First-principles data

DFT-r2SCAN predicts that a (001)-oriented Ga2Hg3Cu2S2Cl6 surface (#2) has an ionization potential of 5.91 eV.
DFT-r2SCAN gives a (100)-oriented ordered Ga0.2Al0.8As surface (#82) a surface energy σ of 1.05 J m-2.
TASK predicts that ordered InSe0.75S0.25 (#186) has an excess of the minimum direct energy gap over Eg (DFT, TASK functional) of 0.00 eV.
DFT-r2SCAN predicts that a (101)-oriented ScSbO4 surface (#18) has a surface energy σ of 1.64 J m-2.
DFT-r2SCAN predicts that PtScSi (#62) has an α²F-weighted log-average phonon energy from r2SCAN of 16.3 meV, a clean-limit London penetration depth (r2SCAN) of 60 nm, a ξ_clean (r²SCAN) of 1874 nm and a λ⟨ω²⟩ (r2SCAN) of 181 meV².
Boltzmann equation in r2SCAN predicts that alpha-V2Zn3O8 (temperature: 300) has an average κL (r2SCAN, 300 K) of 3.4 W/m-K, a lattice thermal conductivity along the least conductive direction at 300 K (BTE, r2SCAN) of 3.06 W/m-K, a ratio of κL in the most conductive direction to that in the least conductive at 300 K (Boltzmann transport, r²SCAN) of 1.31, an average frequency-normalised phonon broadening at 300 K at the r2SCAN level of 3.9 % and a Wigner coherence term as a fraction of the total lattice thermal conductivity at 300 K (r2SCAN, Boltzmann transport) of 16.22 %.
DFT-r2SCAN gives ZnSc3B5 (#63) a volume per atom of 11.1 Å^3/atom.
r2SCAN+rVV10 predicts that ordered ZrSe1.5S1.5 (#6) has a volume per atom of 22.9 Å^3/atom.